Calculated properties

* Re4S4TeSe3 [R3m, no. 160]: MACE-MPA-0 (machine-learned potential) formation energy -0.48 eV/atom
* CuRhPt4Al6 [I4/mmm, no. 139]: PBEsol formation energy -0.83 eV/atom